DFT results

* NH3-assisted hydrolysis of the Si–Si bond in the silicon cluster model SiH2(SiH3)-SiH3 in aqueous solution, explicit solvation by 3 further H2O, 1 mol dm⁻³ etchant, by an associative mechanism: ωB97M-V/SMD//B3LYP-D4 (remark: this method missed its lab check) G_rel of the product complex (25 °C, reference: infinitely separated reactants) -39.9 kJ mol⁻¹
* the aqueous cleavage of the Si-N bond of Si(NH2)F2-NHSiH3 (a cluster model of silicon nitride) by H3PO4, 3 further explicit waters, etchant at 1 mol/L, associative path: ωB97M-V/C-PCM//B3LYP-D4 (remark: this method missed its lab check) Gibbs free energy of the reactant complex relative to the separated reactants at 25 °C 26.1 kJ mol⁻¹, ΔG of the first intermediate (adduct) vs. separated reactants at 25 °C -30.2 kJ mol⁻¹, free energy of the second transition state (formation of the Si–O bond) relative to the isolated reactants at 25 °C -0.4 kJ mol⁻¹, ΔG(IM2) relative to isolated reactants (adduct, T = 25 °C) -16.8 kJ mol⁻¹, G_rel of the 3rd intermediate (adduct, T = 25 °C, zero at isolated reactants) -38.7 kJ mol⁻¹, relative Gibbs energy of intermediate 4 (adduct, 25 °C, separated reactants taken as zero) -68.1 kJ mol⁻¹
* adsorbate-free (010) face of NiSi (Miller indices referred to the Pnma cell with b shortest), reaction HfCl4 → HfCl3* + Cl* (with further changes of bonds), 1.13 nm² supercell: rev-vdW-DF2//r²SCAN+rVV10 (remark: r2SCAN+rVV10 missed its lab check on barriers; includes a rearrangement of the surface; the slab has a lower form) reaction barrier from the adsorbed state 0.38 eV
* hydroxylated MgO(111) surface with 13.1 bridging OH groups per nm², C atom (bonded to 3 H and Al; one of 3 alike) of intact adsorbed AlMe3, at a coverage of 1.09/nm²: r²SCAN ΔSCF on r²SCAN+rVV10 geometries (remark: its lab check passed, but had no case like this) C 1s core-level binding energy (CLBE, from the surface's pre-adsorption vacuum level, aligned to one measured peak) 286.38 eV
* a free-standing (101) film of 8 cation layers cut from polar orthorhombic (Pca21) HfO2, polar axis c, 1×2 cell, with 3 × (OH⁻ added on the positive face and H⁺ added on the negative face) per 73 Å² cell: r²SCAN on r²SCAN+rVV10 geometries (remark: not checked against measurements; includes the effect of the field from its faces' net charge) slab energy in excess of the bulk crystal and free H2O at 0 K, divided by the total area of both surfaces 1.213 J m-2, relative energy (references: bulk monoclinic P21/c and free H2O, 0 K) 406.1 meV per cation, reaction energy relative to the bare film per pair of charges added to the surfaces, with uptake of H2O (negative if favorable) -2.682 eV
* bare Ru(0001), surface Ru atom (bonded to H and 9 Ru, and to C of the adsorbate; level with the adsorbate-free surface's top heavy atom; one of 4 alike) beside the adsorbed product of the step ZnEt* → Zn* + Et* (earlier: ZnEt2 dissociates at its bond to Et), coverage 0.99 per nm²: r²SCAN on r²SCAN+rVV10 geometries (remark: the product may have lower forms) ground-state partial charge on Ru from Bader analysis 0.05 e, Bader charge on core-ionised Ru, counting the hole's positive charge -0.23 e, spread of initial-state Ru 3d5/2 binding-energy shifts over like sites (maximum minus minimum) 0.07 eV
* MoOCl adsorbate on the Si termination of hexagonal MoSi2(10-11): detailed balance with unit sticking on r²SCAN+rVV10//rev-vdW-DF2 (remark: the same calculation in rev-vdW-DF2 missed its lab check on binding energies) log10(kd/s⁻¹) for desorption at 200 °C -36.7, log10(kd/s⁻¹) for desorption at 300 °C -27.0, log10(kd/s⁻¹) for desorption at 400 °C -20.2
* hydroxylated α-cristobalite SiO2(101) with 4.9 single silanols per nm², reaction O-Zr(C5H5)(NMe2)2* + H → O-Zr(C5H5)(NMe2)* + HNMe2 (ligand's removal by a hydrogen atom; following O-H* + ZrCp(NMe2)3 → O-Zr(C5H5)(NMe2)2* + HNMe2; the grafted Zr is bonded to one O of the surface), 1.63 nm² surface cell: ωB97M-V//r²SCAN+rVV10 (remark: not checked against measurements; the surface has already gained unpaired spins) energy of adsorption before reaction, with negative values for bound states -0.39 eV